Ga1 Hf2 N1 [No. 194] | PET-OMAD-S (machine-learned potential) | formation energy from the elements: -1.2 eV/atom
Rb2AuH [R-3m] | MS1 | formation energy from the elements: -0.2 eV/atom
Hg1 Te1 [No. 136] | LDA | formation energy from the elements: -0.1 eV/atom [experiment: Hg1 Te1 (F-43m): formation enthalpy = -33.9 kJ/mol (298 K)]
Hf1 Si6 V2 [No. 21] | r2SCAN+SOC | formation energy from the elements: -0.4 eV/atom
O6 Si1 Sr1 Te1 [No. 188] | r²SCAN | formation energy from the elements: -2.3 eV/atom
Ba1 Bi1 O3 [No. 146] | r2SCAN+D4 | formation energy from the elements: -2.0 eV/atom
Al2 As1 Cu1 Te2 [No. 119] | PET-OMat-S (machine-learned potential) | formation energy from the elements: -0.4 eV/atom
β-CdAg2I4 [No. 121] | HSE06 | formation energy from the elements: -0.6 eV/atom
Ba2IrNiO6 [Fm-3m] | LDA (remark: doubtful: it includes the strain energy of another functional's geometry) | formation energy from the elements: -2.1 eV/atom
Ir1 La1 Ni1 [No. 74] | MS-B86bl (remark: doubtful: it includes the strain energy of another functional's geometry) | formation energy from the elements: -0.5 eV/atom
Hf1 Ir1 Li1 Si1 [No. 216] | LDA | formation energy from the elements: -0.8 eV/atom
Al4 In1 Rh1 Y1 [No. 123] | GGA-PBEsol | formation energy from the elements: -0.6 eV/atom
Al6 Mo1 Nb1 [No. 12] | GGA-PBEsol | formation energy from the elements: -0.3 eV/atom
Al2 K1 Nb1 O6 [No. 12] | r²SCAN | formation energy from the elements: -2.8 eV/atom
Ba1 F8 Pb3 [No. 221] | PET-MAD-S 1.6 (machine-learned potential) | formation energy from the elements: -3.0 eV/atom
Li2 S5 Sr2 Th1 [No. 12] | r²SCAN | formation energy from the elements: -2.1 eV/atom